Computed values

the Ni-Ag compound Ni$_5$Ag$_3$ (Cmmm) was studied in DFT (r2SCAN), where its density of states within about 0.4 eV of the Fermi level equals 1.058 states/eV per atom, its spin polarisation near the Fermi level equals -69.85 % and its largest spin moment on one atom equals 0.737 μB.
Within HSE12, HfZr5GaSb2 (Amm2) is found to have a calculated band gap of 0.0 eV.